First-principles data

InS, sheet, two layers, turned 180°, S over a hollow by HSE06@PBE => valence band maximum below the vacuum level 6.52 eV
Ga2SeS, sheet by DFT-LDA (remark: doubtful) => valence band maximum below the vacuum level 6.15 eV
SbBiSeTe2, nanosheet, two layers, parallel, Te over Te by PBEsol+D3 (remark: doubtful) => valence band maximum below the vacuum level 4.90 eV
BiSbSTe2, nanosheet by PBE+D3 (remark: doubtful) => valence band maximum below the vacuum level 5.11 eV
GaInTe2, nanosheet, two layers, parallel, Te over a hollow by PBE0+D3(BJ)-ATM (remark: doubtful) => valence band maximum below the vacuum level 5.44 eV
SnSb2Te4, nanosheet, two layers, parallel, Te over a deeper Te by rev-vdW-DF2 => valence band maximum below the vacuum level 4.87 eV
GaSe, nanosheet, two layers, parallel, Se over a hollow by revPBE+D3(BJ) => valence band maximum below the vacuum level 5.38 eV
Ge2Sb2S5, nanosheet, two layers, parallel, S over Sb by r2SCAN+rVV10 => valence band maximum below the vacuum level 5.44 eV
SbGaSe2S, nanosheet by r2SCAN+rVV10 (remark: doubtful) => valence band maximum below the vacuum level 5.61 eV
BiSbSe3, nanosheet, two layers, parallel, Se over Sb by HSE (remark: doubtful) => valence band maximum below the vacuum level 5.74 eV
NiBr2, sheet by GGA-PBE => valence band maximum below the vacuum level 5.90 eV
SnSe2, nanosheet by r²SCAN => valence band maximum below the vacuum level 6.29 eV